According to LAK with a full core hole on r²SCAN geometries, an O atom (neighbours Ga at 1.93 Å (which has 5 O), Ga at 1.94 Å (5 O), Zn at 2.04 Å (5 O), In at 2.16 Å (5 O)) in a-In–Ga–Zn–O with cation ratio In:Ga:Zn = 1:3:2 (pristine structure from quench run 7, 1 eV line broadening, absolute energy scale set by the measured peak of ZnO) (remark: not checked against measurements; a learned potential made the glass) has an oxygen K-edge photoabsorption cross section at peak 1 of 3 of 1.28 Mb, an O K-edge absorption cross section at the 2nd of 3 peaks of 0.64 Mb and an oxygen K-edge X-ray absorption cross section at peak 3 of 3 of 0.67 Mb. At the r²SCAN with a full core hole level, an O atom (neighbours In at 2.00 Å (which has 5 O), In at 2.09 Å (5 O), In at 2.12 Å (6 O)) in amorphous In-Ga-Zn oxide (In:Ga:Zn = 10:1:1) (defect-free, quenched sample 7, 1 eV broadening, energy scale calibrated to ZnO's measured peak) (remark: not checked against measurements; a learned potential made the glass) shows an oxygen K-edge photoabsorption cross section at peak 1 of 4 of 1.03 Mb, an O K-edge absorption cross section at the 2nd of 4 peaks of 0.61 Mb, an oxygen K-edge X-ray absorption cross section at peak 3 of 4 of 0.53 Mb and a photoabsorption cross-section σ at O K-edge peak 4 of 4 of 0.49 Mb. According to LAK with a full core hole on r²SCAN geometries, an O atom (neighbours Zn at 1.93 Å (which has 4 O), Zn at 1.97 Å (4 O), Zn at 2.02 Å (4 O), Zn at 2.05 Å (4 O)) in amorphous Ga-Zn oxide (Ga:Zn = 1:5) (defect-free, quenched sample 2, 1 eV broadening, energy scale calibrated to ZnO's measured peak) (remark: not checked against measurements; a learned potential made the glass) has an oxygen K-edge photoabsorption cross section at peak 1 of 2 of 1.26 Mb and an O K-edge absorption cross section at the 2nd of 2 peaks of 0.40 Mb. According to LAK with a full core hole on r²SCAN geometries, an O atom (neighbours Ga at 1.81 Å (which has 4 O), Ga at 1.84 Å (4 O), Ga at 2.16 Å (5 O)) in amorphous form of Ga2O3 (pristine structure from quench run 7, 1 eV line broadening, absolute energy scale set by the measured peak of ZnO) (remark: not checked against measurements; a learned potential made the glass) has an oxygen K-edge photoabsorption cross section at peak 1 of 3 of 1.00 Mb, an O K-edge absorption cross section at the 2nd of 3 peaks of 0.88 Mb and an oxygen K-edge X-ray absorption cross section at peak 3 of 3 of 0.44 Mb. According to LAK with a full core hole on r²SCAN geometries, an O atom (neighbours In at 2.04 Å (which has 5 O), In at 2.07 Å (5 O), In at 2.10 Å (5 O); 2.58 Å from the defect) at an O vacancy (charge +2; the missing O was bonded to 3 In and 1 Ga; nearest metals In at 2.4 Å, In at 2.5 Å, Ga at 2.7 Å, In at 2.7 Å and Ga at 3.2 Å) in amorphous In-Ga oxide (In:Ga = 1:1) (1 eV broadening, energy scale calibrated to ZnO's measured peak) (remark: not checked against measurements; a learned potential made the glass; the structure isn't a minimum in HSE06) has an oxygen K-edge photoabsorption cross section at peak 1 of 3 of 0.93 Mb, an O K-edge absorption cross section at the 2nd of 3 peaks of 0.73 Mb and an oxygen K-edge X-ray absorption cross section at peak 3 of 3 of 0.47 Mb. According to LAK with a full core hole on r²SCAN geometries, an O atom (of a hydroxyl; neighbours In at 2.18 Å (which has 6 O), In at 2.21 Å (6 O), In at 2.44 Å (6 O); H at 0.994 Å; 0.99 Å from the defect) at interstitial H (charge +1; as a hydroxyl; nearest metals Zn at 2.2 Å, In at 2.4 Å, In at 2.6 Å, Ga at 2.6 Å and In at 2.9 Å) in a-In–Ga–Zn–O with cation ratio In:Ga:Zn = 3:1:1 (smeared by 1 eV, energy axis anchored to the peak position measured for ZnO) (remark: not checked against measurements; a learned potential made the glass) has an oxygen K-edge photoabsorption cross section at peak 1 of 3 of 0.86 Mb, an O K-edge absorption cross section at the 2nd of 3 peaks of 1.21 Mb and an oxygen K-edge X-ray absorption cross section at peak 3 of 3 of 0.41 Mb. At the r²SCAN with a full core hole level, an O atom (neighbours Ga at 1.89 Å (which has 4 O), Ga at 1.95 Å (5 O), In at 2.11 Å (6 O)) in a-InGaO (In:Ga = 2:1) (pristine structure from quench run 8, 1 eV line broadening, absolute energy scale set by the measured peak of ZnO) (remark: not checked against measurements; a learned potential made the glass) shows an oxygen K-edge photoabsorption cross section at peak 1 of 2 of 1.23 Mb and an O K-edge absorption cross section at the 2nd of 2 peaks of 0.38 Mb. At the LAK with a full core hole on r²SCAN geometries level, an O atom (neighbours Ga at 2.02 Å (which has 5 O), In at 2.11 Å (4 O), In at 2.14 Å (5 O); 2.54 Å from the defect) at an O vacancy (charge 0; the missing O was bonded to 2 In and 2 Ga; nearest metals Ga at 1.6 Å, In at 2.0 Å, In at 2.2 Å, Ga at 2.2 Å and Zn at 3.5 Å) in a-In–Ga–Zn–O with cation ratio In:Ga:Zn = 2:3:1 (smeared by 1 eV, energy axis anchored to the peak position measured for ZnO) (remark: not checked against measurements; a learned potential made the glass) shows an oxygen K-edge photoabsorption cross section at peak 1 of 3 of 0.90 Mb, an O K-edge absorption cross section at the 2nd of 3 peaks of 0.60 Mb and an oxygen K-edge X-ray absorption cross section at peak 3 of 3 of 0.41 Mb. According to r²SCAN with a full core hole, an O atom (neighbours Ga at 1.98 Å (which has 6 O), In at 2.12 Å (5 O), In at 2.12 Å (5 O), Ga at 2.34 Å (5 O)) in a-InGaO (In:Ga = 1:2) (pristine structure from quench run 2, 1 eV line broadening, absolute energy scale set by the measured peak of ZnO) (remark: not checked against measurements; a learned potential made the glass) has an oxygen K-edge photoabsorption cross section at peak 1 of 3 of 0.72 Mb, an O K-edge absorption cross section at the 2nd of 3 peaks of 0.82 Mb and an oxygen K-edge X-ray absorption cross section at peak 3 of 3 of 0.87 Mb. According to LAK with a full core hole on r²SCAN geometries, the mean spectrum of 8 random O atoms in underdense amorphous InGaZnO4 of density 5.24 g/cm³ (pristine structure from quench run 7, 1 eV line broadening, absolute energy scale set by the measured peak of ZnO) (remark: not checked against measurements; a learned potential made the glass) has a X-ray absorption cross section at the single peak of the oxygen K edge of 0.97 Mb. According to r²SCAN with half a core hole, an O atom (neighbours Ga at 1.85 Å (which has 4 O), In at 2.08 Å (6 O), In at 2.16 Å (6 O)) in a-InGaO (In:Ga = 3:1) (pristine structure from quench run 6, 1 eV line broadening, absolute energy scale set by the measured peak of ZnO) (remark: not checked against measurements; a learned potential made the glass) has an oxygen K-edge photoabsorption cross section at peak 1 of 2 of 1.14 Mb and an O K-edge absorption cross section at the 2nd of 2 peaks of 1.14 Mb. According to LAK with a full core hole on r²SCAN geometries, an O atom (neighbours Ga at 1.79 Å (which has 4 O), Ga at 1.80 Å (4 O)) in a-In–Ga–Zn–O with cation ratio In:Ga:Zn = 1:1:2 (pristine structure from quench run 7, 1 eV line broadening, absolute energy scale set by the measured peak of ZnO) (remark: not checked against measurements; a learned potential made the glass) has an oxygen K-edge photoabsorption cross section at peak 1 of 2 of 1.01 Mb and an O K-edge absorption cross section at the 2nd of 2 peaks of 0.33 Mb. At the r²SCAN with half a core hole level, an O atom (neighbours Zn at 1.86 Å (which has 4 O), Zn at 2.01 Å (5 O), In at 2.12 Å (5 O), In at 2.27 Å (5 O); 2.72 Å from the defect) at an O vacancy (charge 0; the missing O was bonded to 2 In and 2 Zn; nearest metals In at 1.6 Å, Zn at 1.9 Å, In at 2.2 Å, Zn at 2.7 Å and In at 3.8 Å) in a-InZnO (In:Zn = 5:1) (smeared by 1 eV, energy axis anchored to the peak position measured for ZnO) (remark: not checked against measurements; a learned potential made the glass; it may ionize in a larger cell) shows an oxygen K-edge photoabsorption cross section at peak 1 of 3 of 1.01 Mb, an O K-edge absorption cross section at the 2nd of 3 peaks of 0.79 Mb and an oxygen K-edge X-ray absorption cross section at peak 3 of 3 of 0.77 Mb. According to r²SCAN with half a core hole, an O atom (neighbours Ga at 1.86 Å (which has 4 O), Ga at 1.92 Å (5 O), Zn at 2.09 Å (5 O), Ga at 2.20 Å (6 O)) in amorphous Ga-Zn oxide (Ga:Zn = 5:1) (defect-free, quenched sample 3, 1 eV broadening, energy scale calibrated to ZnO's measured peak) (remark: not checked against measurements; a learned potential made the glass) has an oxygen K-edge photoabsorption cross section at peak 1 of 4 of 1.20 Mb, an O K-edge absorption cross section at the 2nd of 4 peaks of 0.96 Mb, an oxygen K-edge X-ray absorption cross section at peak 3 of 4 of 1.00 Mb and a photoabsorption cross-section σ at O K-edge peak 4 of 4 of 0.49 Mb. According to r²SCAN with half a core hole, an O atom (neighbours Zn at 1.96 Å (which has 4 O), Zn at 2.02 Å (4 O), In at 2.24 Å (5 O), In at 2.26 Å (6 O)) in a-InZnO (In:Zn = 1:1) (pristine structure from quench run 6, 1 eV line broadening, absolute energy scale set by the measured peak of ZnO) (remark: not checked against measurements; a learned potential made the glass) has an oxygen K-edge photoabsorption cross section at peak 1 of 3 of 0.95 Mb, an O K-edge absorption cross section at the 2nd of 3 peaks of 1.14 Mb and an oxygen K-edge X-ray absorption cross section at peak 3 of 3 of 1.14 Mb. At the r²SCAN with a full core hole level, an O atom (neighbours Ga at 1.83 Å (which has 4 O), Ga at 1.93 Å (4 O), Ga at 2.11 Å (5 O); 1.51 Å from the defect) at an O vacancy (charge +2; the missing O was bonded to 3 Ga; nearest metals Ga at 1.9 Å, Ga at 1.9 Å, Ga at 2.1 Å, Ga at 3.2 Å and Zn at 3.5 Å) in a-GaZnO (Ga:Zn = 2:1) (smeared by 1 eV, energy axis anchored to the peak position measured for ZnO) (remark: not checked against measurements; a learned potential made the glass; includes a lasting rearrangement of the glass) shows an oxygen K-edge photoabsorption cross section at peak 1 of 2 of 1.59 Mb and an O K-edge absorption cross section at the 2nd of 2 peaks of 0.71 Mb. At the r²SCAN with a full core hole level, an O atom (neighbours Ga at 1.80 Å (which has 4 O), Zn at 1.91 Å (4 O), In at 2.39 Å (5 O)) in a-In–Ga–Zn–O with cation ratio In:Ga:Zn = 1:4:1 (pristine structure from quench run 8, 1 eV line broadening, absolute energy scale set by the measured peak of ZnO) (remark: not checked against measurements; a learned potential made the glass) shows an oxygen K-edge photoabsorption cross section at peak 1 of 5 of 0.94 Mb, an O K-edge absorption cross section at the 2nd of 5 peaks of 0.94 Mb, an oxygen K-edge X-ray absorption cross section at peak 3 of 5 of 0.67 Mb, a photoabsorption cross-section σ at O K-edge peak 4 of 5 of 0.44 Mb and a photoabsorption cross-section σ at O K-edge peak 5 of 5 of 0.42 Mb. According to r²SCAN with half a core hole, an O atom (neighbours Ga at 1.83 Å (which has 5 O), Zn at 1.96 Å (4 O), Zn at 1.98 Å (4 O)) in amorphous Ga-Zn oxide (Ga:Zn = 1:1) (defect-free, quenched sample 3, 1 eV broadening, energy scale calibrated to ZnO's measured peak) (remark: not checked against measurements; a learned potential made the glass) has an oxygen K-edge photoabsorption cross section at peak 1 of 2 of 1.22 Mb and an O K-edge absorption cross section at the 2nd of 2 peaks of 1.02 Mb. At the LAK with a full core hole on r²SCAN geometries level, an O atom (neighbours Ga at 2.00 Å (which has 6 O), Zn at 2.02 Å (4 O), In at 2.19 Å (5 O), In at 2.35 Å (5 O)) in a-In–Ga–Zn–O with cation ratio In:Ga:Zn = 3:2:1 (pristine structure from quench run 2, 1 eV line broadening, absolute energy scale set by the measured peak of ZnO) (remark: not checked against measurements; a learned potential made the glass) shows an oxygen K-edge photoabsorption cross section at peak 1 of 3 of 0.56 Mb, an O K-edge absorption cross section at the 2nd of 3 peaks of 0.78 Mb and an oxygen K-edge X-ray absorption cross section at peak 3 of 3 of 0.94 Mb. According to LAK with a full core hole on r²SCAN geometries, an O atom (neighbours Ga at 1.89 Å (which has 5 O), Zn at 2.02 Å (4 O), Zn at 2.06 Å (4 O), In at 2.20 Å (6 O)) in a-In–Ga–Zn–O with cation ratio In:Ga:Zn = 2:1:3 (pristine structure from quench run 1, 1 eV line broadening, absolute energy scale set by the measured peak of ZnO) (remark: not checked against measurements; a learned potential made the glass) has an oxygen K-edge photoabsorption cross section at peak 1 of 2 of 1.11 Mb and an O K-edge absorption cross section at the 2nd of 2 peaks of 0.69 Mb. According to r²SCAN with half a core hole, an O atom (neighbours Zn at 1.95 Å (which has 4 O), Zn at 1.96 Å (4 O), Zn at 1.96 Å (4 O), Zn at 1.99 Å (4 O)) in a-InZnO (In:Zn = 1:5) (no defects, quench no. 1, restructured to lower energy, spectral broadening 1 eV, energy calibration based on the experimental peak position of ZnO) (remark: not checked against measurements; a learned potential made the glass) has an oxygen K-edge photoabsorption cross section at peak 1 of 2 of 1.25 Mb and an O K-edge absorption cross section at the 2nd of 2 peaks of 0.59 Mb. According to r²SCAN with a full core hole, an O atom (neighbours In at 2.09 Å (which has 5 O), Zn at 2.15 Å (4 O), Zn at 2.16 Å (5 O), In at 2.26 Å (6 O)) in a-In–Ga–Zn–O with cation ratio In:Ga:Zn = 5:1:6 (pristine structure from quench run 5, 1 eV line broadening, absolute energy scale set by the measured peak of ZnO) (remark: not checked against measurements; a learned potential made the glass) has an oxygen K-edge photoabsorption cross section at peak 1 of 4 of 1.02 Mb, an O K-edge absorption cross section at the 2nd of 4 peaks of 0.70 Mb, an oxygen K-edge X-ray absorption cross section at peak 3 of 4 of 0.66 Mb and a photoabsorption cross-section σ at O K-edge peak 4 of 4 of 0.42 Mb. According to LAK with a full core hole on r²SCAN geometries, an O atom (neighbours Ga at 1.82 Å (which has 4 O), Ga at 1.84 Å (4 O), Zn at 1.97 Å (4 O)) in amorphous In-Ga-Zn oxide (In:Ga:Zn = 1:3:6) (defect-free, quenched sample 6, 1 eV broadening, energy scale calibrated to ZnO's measured peak) (remark: not checked against measurements; a learned potential made the glass) has an oxygen K-edge photoabsorption cross section at peak 1 of 2 of 1.16 Mb and an O K-edge absorption cross section at the 2nd of 2 peaks of 0.34 Mb. At the r²SCAN with a full core hole level, an O atom (of a hydroxyl; neighbours Ga at 1.88 Å (which has 4 O), In at 2.21 Å (6 O); H at 1.000 Å; 1.0 Å from the defect) at interstitial H (charge +1; as a hydroxyl; nearest metals Ga at 2.3 Å, In at 2.6 Å, Ga at 2.8 Å, Ga at 2.8 Å and Ga at 2.9 Å) in a-In–Ga–Zn–O with cation ratio In:Ga:Zn = 1:2:1 (smeared by 1 eV, energy axis anchored to the peak position measured for ZnO) (remark: not checked against measurements; a learned potential made the glass) shows an oxygen K-edge photoabsorption cross section at peak 1 of 3 of 0.88 Mb, an O K-edge absorption cross section at the 2nd of 3 peaks of 1.24 Mb and an oxygen K-edge X-ray absorption cross section at peak 3 of 3 of 1.41 Mb.